r2SCAN predicts that cubic Lu2 O7 Ru2 (Fd3̄m) has a ρ_calc of 8.69 g/cm^3, an E_compound − E_competing phases of -16 meV/atom and a crystal binding energy relative to isolated atoms of 6.16 eV/atom.

r2SCAN predicts that tetragonal Ca1 Pd6 Ti1 (P4/mmm) has a ρ_calc of 9.47 g/cm^3, an E_compound − E_competing phases of 16 meV/atom, a crystal binding energy relative to isolated atoms of 4.52 eV/atom and a DOS at EF of 0.61 per eV per atom.

r2SCAN+rVV10 predicts that monoclinic Cu2 Ge1 Hg1 Se2 Te2 (C2) has a ρ_calc of 6.64 g/cm^3, an E_compound − E_competing phases of 20 meV/atom and a crystal binding energy relative to isolated atoms of 3.13 eV/atom.

r2SCAN predicts that tetragonal N1 V1 Zr1 (P4/nmm) has a ρ_calc of 6.78 g/cm^3, an E_compound − E_competing phases of -54 meV/atom, a crystal binding energy relative to isolated atoms of 6.41 eV/atom and a DOS at EF of 0.35 per eV per atom.